First-principles data

[PBE0] GdPt (Pnma): local spin moment on Gd = 7.06 μB
[r2SCAN+rVV10] green phase Gd211: local spin moment on Gd = 6.86 μB, local spin moment on Cu = 0.62 μB
[r2SCAN+rVV10] orthorhombic gadolinium manganite: local spin moment on Gd = 6.85 μB, local spin moment on Mn = 3.27 μB
[r²SCAN] cubic Laves phase GdRh2: local spin moment on Gd = 7.12 μB